DFT results

- Lu4ZrAg5 (P4/mmm), +5.4% shear strain between [001] and [110]: HISS DOS near E$_{F}$ (about ±0.2 eV) 0.576 states/eV per atom, energy relative to the unstrained structure 9.430 meV/atom, shear stress 2.401 GPa
- Na2Ta2Se3S (P3m1), -2% biaxial strain in the (0001) plane: DFT-HSE06 lattice strain perpendicular to the (0001) planes 1.150 %
- Pd$_{9}$InSn$_{2}$ (P4/mmm): PET-OMat-S (machine-learned potential) G$_{H}$ 49.23 GPa, aggregate Young's modulus Y (VRH) 132.5 GPa, elastic modulus C$_{11}$ 184.1 GPa, elastic modulus C$_{12}$ 122.5 GPa, elastic modulus C$_{13}$ 122.5 GPa, elastic modulus C$_{33}$ 182.6 GPa
- Ga$_{2}$AlPAs$_{2}$ (Imm2), -2% (010) biaxial strain: GFN1-xTB (tight binding) energy relative to the unstrained structure 7.174 meV/atom, mean in-plane stress (negative in compression) -2.563 GPa
- TiFePb2O6 (Fm-3m): DFT-r2SCAN magnetic moment 0.40 μB per atom
- V$_{2}$WMo$_{2}$ (R$\bar{3}$m): PET-OMat-S (machine-learned potential) bulk modulus 234 GPa
- Y$_{2}$C electride (R$\bar{3}$m), +1.5% (10$\bar{1}$0) biaxial strain: WC DOS near E$_{F}$ (about ±0.2 eV) 0.933 states/eV per atom, avg. Fermi velocity v$_{F}$ 2.190 10⁵ m/s
- InB3N3P (Amm2): DFT-r2SCAN atomic volume 14.5 Å^3/atom
- FeBi2 (I4/mcm), spins up-up-down-down: DFT-r2SCAN (remark: doubtful) energy relative to the FM-initialized state 61.62 meV per Fe atom
- CaLaSeS (P4mm): SevenNet-0 (machine-learned potential) elastic modulus C$_{44}$ 16.15 GPa, ν$_{H}$ 0.307, longitudinal sound speed in the polycrystalline material 4.472 km s⁻¹, transverse sound velocity v$_{t}$ of the polycrystalline aggregate 2.361 km s⁻¹, Debye temperature derived from elastic moduli 264.7 K
- Na4K2I5Cl (C2/m), +1.2% shear strain between [010] and [001]: PET-OMat-S+D3(BJ) (machine-learned potential) energy relative to the unstrained structure 0.137 meV/atom, shear stress 0.109 GPa
- Cs$_{2}$PdF$_{3}$Cl (Amm2): DFT-r2SCAN (remark: doubtful) CBM effective mass 2.48 m0
- Ca3Sn2GeF18 (R32): GW (G0W0@r2SCAN) computed direct gap E$_{g}$,dir 10.19 eV, optical transition energy (median) 18.74 eV
- Li$_{2}$NbVTe$_{4}$ (P$\bar{6}$m2): DFT-r2SCAN computed band gap 0.21 eV
- BeCu$_{2}$SnSe$_{4}$ (Fmm2): PET-OMat-S (machine-learned potential) total energy with respect to the I$\bar{4}$-ordered phase 7.834 meV/atom
- KSbBr4 (C2/m): PBEsol+D3 softest optical mode frequency at q = 0 (negative if unstable) 34.32 cm-1